First-principles data

* HfO2 [Pca21], Al on Hf's site next to N on O's site, charge +1, spin 1/2, on the O site with 3 Hf at a mean 2.10 Å, about C1 symmetry, nucleus: N with 1 O at 1.41 Å, 1 Al at 1.93 Å and 1 Hf at 2.34 Å, part of the defect and with the most spin: r2SCAN on HSE06 geometries (remark: the electron may be partly the host's own; in a test radical the isotropic part was over 25% off the all-electron value) isotropic ¹⁴N hyperfine coupling a 59.5 MHz, axial ¹⁴N hyperfine coupling b (A∥ = a + 2b) 42.6 MHz
* Si2N2O [Cmc21], B on Si's site next to N on O's site, charge +1, spin 1/2, about C1 symmetry, nucleus: N with 1 N at 1.53 Å and 1 Si at 1.75 Å, part of the defect and with the most spin: PBEsol on HSE06 geometries isotropic ¹⁴N hyperfine coupling a 12.4 MHz, axial ¹⁴N hyperfine coupling b (A∥ = a + 2b) 37.8 MHz, quadrupole coupling eQVzz/h of ¹⁴N -5.79 MHz, net spin on the atom (in its Voronoi cell) 0.772 electrons
* zinc blende BN, C-Be pair (C_N–Be_B), charge -1, spin 1/2, about C3v symmetry, nucleus: N with 3 B at 1.53 Å and 1 Be at 1.63 Å, 2.76 Å from the atom with the most spin, mean of 3 alike: DD-PBE0 on HSE06 geometries isotropic ¹⁴N hyperfine coupling a 3.73 MHz, axial ¹⁴N hyperfine coupling b (A∥ = a + 2b) 1.55 MHz, quadrupole coupling eQVzz/h of ¹⁴N -1.99 MHz, net spin on the atom (in its Voronoi cell) 0.022 electrons
* β-Si3N4 [P63/m], Ag on Si's site, charge +1, spin 2, about Cs symmetry, nucleus: N with 2 Si at 1.76 Å and 1 Ag at 2.03 Å, with the most spin: r2SCAN on HSE06 geometries (remark: the ground state is unsure; in a test radical the isotropic part was over 25% off the all-electron value) isotropic ¹⁴N hyperfine coupling a 19.8 MHz, axial ¹⁴N hyperfine coupling b (A∥ = a + 2b) 5.81 MHz
* wurtzite AlN, Zn-Zn pair (Zn_Al–Zn_Al), charge -1, spin 1/2, about Cs symmetry, nucleus: N with 3 Al at 1.85 to 1.88 Å and 1 Zn at 2.00 Å, 3.21 Å from the atom with the most spin, mean of 2 alike: DD-PBE0 on HSE06 geometries isotropic ¹⁴N hyperfine coupling a 3.62 MHz, axial ¹⁴N hyperfine coupling b (A∥ = a + 2b) 3.15 MHz, quadrupole coupling eQVzz/h of ¹⁴N 0.92 MHz, net spin on the atom (in its Voronoi cell) 0.059 electrons
* wurtzite GaN [P63mc], Ir on Ga's site, charge +1, spin 1/2, about Cs symmetry, nucleus: N with 3 Ga at 1.94 to 1.99 Å and 1 Ir at 1.99 Å, 1.99 Å from the atom with the most spin, mean of 2 alike: DD-PBE0 on HSE06 geometries isotropic ¹⁴N hyperfine coupling a 15.7 MHz, axial ¹⁴N hyperfine coupling b (A∥ = a + 2b) 6.54 MHz, quadrupole coupling eQVzz/h of ¹⁴N 1.12 MHz, net spin on the atom (in its Voronoi cell) 0.120 electrons
* monoclinic Ga2O3, N-Fe pair (N_O–Fe_Ga), charge +1, spin 5/2, on the Ga site with 6 O at a mean 2.00 Å and the O site with 3 Ga at a mean 1.87 Å, about Cs symmetry, nucleus: N with 1 O at 1.51 Å, 2 Ga at 1.96 Å and 1 Fe at 2.09 Å, part of the defect, 2.09 Å from the atom with the most spin: HSE06 isotropic ¹⁴N hyperfine coupling a 8.72 MHz, axial ¹⁴N hyperfine coupling b (A∥ = a + 2b) 1.33 MHz, quadrupole coupling eQVzz/h of ¹⁴N 8.23 MHz, field-gradient asymmetry η 0.06, net spin on the atom (in its Voronoi cell) 0.102 electrons, net s spin on the atom (in its PAW sphere) 0.014 electrons
* bixbyite In2O3, Zn-N pair (Zn_In–N_O), charge +2, spin 1, on the In site with 6 O at a mean 2.19 Å, about C1 symmetry, nucleus: N with 1 O at 1.26 Å and 1 Zn at 2.21 Å, part of the defect and with the most spin: r2SCAN on HSE06 geometries (remark: in a test radical the isotropic part was over 25% off the all-electron value) isotropic ¹⁴N hyperfine coupling a 35.7 MHz, axial ¹⁴N hyperfine coupling b (A∥ = a + 2b) -17.1 MHz
* cubic GaAs, N-Ga pair (N_As–Ga_As), charge +1, spin 1/2, about C1 symmetry, nucleus: N with 4 Ga at 2.03 to 2.07 Å, part of the defect, 3.99 Å from the atom with the most spin: r2SCAN on HSE06 geometries (remark: in a test radical the isotropic part was over 25% off the all-electron value) isotropic ¹⁴N hyperfine coupling a -0.14 MHz, axial ¹⁴N hyperfine coupling b (A∥ = a + 2b) 0.32 MHz
* diamond (C), S-N pair (S_C–N_C), charge 0, spin 1/2, about Cs symmetry, nucleus: N with 3 C at 1.44 to 1.45 Å, part of the defect, 2.13 Å from the atom with the most spin: DD-PBE0 on HSE06 geometries (remark: this charge is never the stable one) isotropic ¹⁴N hyperfine coupling a 0.37 MHz, axial ¹⁴N hyperfine coupling b (A∥ = a + 2b) 0.60 MHz, quadrupole coupling eQVzz/h of ¹⁴N -8.45 MHz, net spin on the atom (in its Voronoi cell) 0.016 electrons